A15 Ti3Ir (space group Pm-3n), Au substituting for Ir, 1 in 8 | GGA-PBEsol | energy of substitution 0.6 eV
HHgOF (space group P2₁2₁2₁, no. 19), cadmium dopant on a mercury site, substituted fraction x = 1/8 | HSE06+D3(BJ) | energy of substitution -2.0 eV
MgCN2 (space group R-3m), Co substituting for Mg, 1 in 16 | HSE (remark: doubtful: two programs disagree under PBEsol) | energy of substitution 2.2 eV
LaBiTe (space group Pnma, no. 62), zirconium dopant on a lanthanum site, substituted fraction x = 1/8 | r2SCAN+SOC (remark: doubtful: it includes the strain energy of another functional's geometry) | energy of substitution 3.2 eV
PuBi (space group Fm-3m), Y substituting for Pu, 1 in 16 | r²SCAN (remark: doubtful: it includes the strain energy of another functional's geometry) | energy of substitution -1.8 eV
AlB2-type TiB2 (space group P6/mmm), Rh substituting for Ti, 1 in 8 | PET-OMAD-S (machine-learned potential) | energy of substitution 4.2 eV
Au₂CuIn₂Sn (space group P4̄m2, no. 115), aluminum dopant on an indium site (4-fold site), substituted fraction x = 1/8 | r2SCAN+SOC (remark: doubtful: it includes the strain energy of another functional's geometry) | energy of substitution -0.3 eV
LuPdSn (space group P31m, no. 157), scandium dopant on a lutetium site, substituted fraction x = 1/9 | r2SCAN+D3(BJ)+SOC (remark: doubtful: it includes the strain energy of another functional's geometry) | energy of substitution 0.2 eV
TiPd₂Zn (space group I4/mmm, no. 139), vanadium dopant on a titanium site, substituted fraction x = 1/8 | PET-OMat-S (machine-learned potential) | energy of substitution 1.1 eV
Al₃As₂Sb (space group P1, no. 1), germanium dopant on an aluminum site (site 4 of 6), substituted fraction x = 1/12 | SCAN+rVV10 (remark: doubtful: it includes the strain energy of another functional's geometry) | energy of substitution 1.5 eV
In2Ga4As5Sb (space group C2), Te substituting for As (site 1 of 3), 1 in 10 | MS-B86bl (remark: doubtful: it includes the strain energy of another functional's geometry) | energy of substitution 0.5 eV
MgC₂ (space group P4₂/mnm, no. 136), tellurium dopant on a magnesium site, substituted fraction x = 1/8 | r2SCAN+rVV10 (remark: doubtful: it includes the strain energy of another functional's geometry) | energy of substitution 5.6 eV
CrV2WN4 (space group P-6m2), O substituting for N (next to 3 V and 3 W), 1 in 16 | r²SCAN | energy of substitution -0.2 eV
Pt₂Ni₂Cu₅Al (space group C2, no. 5), manganese dopant on a copper site (next to 2 Al, 6 Cu, 2 Ni and 2 Pt), substituted fraction x = 1/15 | PET-OMat-S (machine-learned potential) | energy of substitution 0.0 eV
GeSe₂ (space group I4̄2d, no. 122), zinc dopant on a germanium site, substituted fraction x = 1/10 | HSE (remark: doubtful: it includes the strain energy of another functional's geometry) | energy of substitution 1.8 eV
Ca₃Cu₂Zn₂Sb₄ (space group P3̄m1, no. 164), cadmium dopant on a zinc site, substituted fraction x = 1/6 | HSE | energy of substitution 0.1 eV
CrB-type ScSi (space group Cmcm), Ir substituting for Si, 1 in 14 | MS1 (remark: doubtful: it includes the strain energy of another functional's geometry) | energy of substitution 0.0 eV
In₄GaP₂Sb₃ (space group P1, no. 1), aluminum dopant on an indium site (site 1 of 4), substituted fraction x = 1/16 | GGA-PBEsol | energy of substitution -0.4 eV
Mo₃ReSe₈ (space group Imm2, no. 44), phosphorus dopant on a selenium site (site 4 of 4), substituted fraction x = 1/16 | PET-OMat-S (machine-learned potential) (remark: doubtful: it includes the strain energy of another functional's geometry) | energy of substitution 0.1 eV
LaAl (space group Cmcm), Cd substituting for Al (10-fold site), 1 in 16 | r2SCAN+SOC (remark: doubtful: it includes the strain energy of another functional's geometry) | energy of substitution 0.4 eV
high-pressure δ-V₂O₅, bismuth dopant on a vanadium site, substituted fraction x = 1/8 | PET-OMAD-S (machine-learned potential) | energy of substitution 5.9 eV
tetragonal SrTiO3 (space group I4/mcm), C substituting for O (4-fold site), 1 in 24 | SOGGA | energy of substitution 8.8 eV
Zr₄CoNi₃ (space group Pmm2, no. 25), tungsten dopant on a zirconium site (next to 4 Co and 3 Ni), substituted fraction x = 1/16 | r²SCAN | energy of substitution 1.2 eV
AgIn₃ (space group Pm3̄m, no. 221), tin dopant on an indium site (10-fold site), substituted fraction x = 1/18 | r²SCAN | energy of substitution 0.2 eV